CuAlP2S6 (R3), at 300 K / r²SCAN+rVV10 / median mean free path (MFP) of heat-conducting phonons 65 nm / thermal-conductivity-weighted median phonon group velocity 3.6 km s⁻¹ / median phonon lifetime (heat-carrying modes) 18 ps
Sr3In2P4 (No. 58), absolute temperature 600 K / r²SCAN+rVV10 / median mean free path (MFP) of heat-conducting phonons 19 nm / thermal-conductivity-weighted median phonon group velocity 2.4 km s⁻¹ / median phonon lifetime (heat-carrying modes) 6.4 ps